DFT results

According to DFT-PBE, orthorhombic Sr2RhO2S2 (space group Imm2) (-1.5% [001] uniaxial strain) has a longest distance from S to its first shell of neighbours of 2.561 Å and a mean transverse strain of 0.398 %.

At the DFT-PBEsol level, orthorhombic VTa2NbS8 (space group Pmmm) (-1% biaxial strain parallel to (001)) shows a longest distance from S to its first shell of neighbours of 2.484 Å and a strain normal to the (001) plane of 0.271 %.